A slab model of the (110) surface of MgYAuAg intermetallic (about 7 Å thick, with Cu for the outermost Ag) was studied in DFT-PBEsol, where its vacuum work function equals 3.29 eV.
orthorhombic HfFe2Ni3 intermetallic (space group Imm2) was studied in DFT-r2SCAN, where its ΔH_f equals -0.19 eV per atom.
Within DFT-HSE06, a (110) film of PtPdCu2 (about 8 Å thick, with Ag for the outermost Cu) is found to have a vacuum work function of 4.81 eV.
Within DFT-r2SCAN, a (10-10) slab of rhombohedral PdNiF6 (palladium nickel fluoride) (space group R-3) (5.7 Å film) is found to have a surface energy γ of 1.16 J/m².